Calculated properties

Within PBEsol, alpha-AgGaO₂ (R3̄m) (uniaxial strain ∥ [11̄00]: +3%, transverse dimensions constant) is found to have a calculated min. direct gap of 1.718 eV. Measurements on unstrained AgGaO2 (β, cristobalite structure, Pna21) find a band gap of 2.18 eV.

tetragonal Li₂InGaSe₄ (I4̄) was studied in GW (G₀W₀@r2SCAN), where its calculated min. direct gap equals 3.349 eV.

tetragonal Sr₂In₂O₅ (I4̄2m) was studied in evGW0@r2SCAN, where its calculated min. direct gap equals 3.295 eV.

monoclinic Na₂AuCuSe₂ (C2/m) was studied in DD-r2SCANH, where its calculated min. direct gap equals 2.050 eV.

rhombohedral CsBrI₂ (R3̄m) was studied in evGW0@r2SCAN, where its calculated min. direct gap equals 4.035 eV.

Within DD-r2SCANH, rhombohedral PdPbF₆ (R3̄m) is found to have a calculated min. direct gap of 4.890 eV.

Within AM05, rhombohedral LiCa₂AgBr₆ (R3) is found to have a calculated min. direct gap of 3.250 eV.

Within HSE06, rhombohedral MgCdZn₅Te₇ (R3m) is found to have a calculated min. direct gap of 1.996 eV.

SeOF2 (Pca21) (at 4 GPa) was studied in r2SCAN0, where its calculated min. direct gap equals 6.085 eV.

Within M05, rhombohedral RbK₂LaI₆ (R3) is found to have a calculated min. direct gap of 5.718 eV.

Within LDA, LiTaOsGe (F-43m) (on the lattice of LiTaOsSi) is found to have a calculated min. direct gap of 1.680 eV.

O3-NaCoO₂ (biaxial ε∥ = -1%, (0001) plane) was studied in LDA, where its calculated min. direct gap equals 0.928 eV.

Within HSE06+D3(BJ), monoclinic ZrSe₂I₂ (C2/m) (biaxial ε∥ = +2%, (001) plane) is found to have a calculated min. direct gap of 1.831 eV, a strain energy Es of 5.571 meV per atom and an average in-plane stress (tensile positive) of 1.425 GPa.

Within PBE0, tetragonal Zn₂GeSiSb₄ (I4̄) is found to have a calculated min. direct gap of 1.469 eV.

TiSn3C4 (R3m) was studied in HSEsol, where its calculated min. direct gap equals 2.462 eV.

Within HSE12, HfSi2GeO8 (Cmm2) is found to have a calculated min. direct gap of 5.213 eV.